First-principles data

Crystal & Symmetry & System & Functional & Electronic density of states near the Fermi level (within about 0.4 eV) [states/eV per atom] & Degree of spin polarisation around E$_F$ [%] & Maximum spin magnetic moment on a single atom [μB] & Strain-induced change in total energy [meV/atom] & Mean biaxial stress (tension positive) [GPa] \\
\hline
Pb$_3$ZrTiRuO$_9$ & Amm2 & +2.4% biaxial (100) strain at constant perpendicular cell length & hybrid DFT (HSE06) & 0.061 & -99.98 & 1.241 & 12.32 & 5.661 \\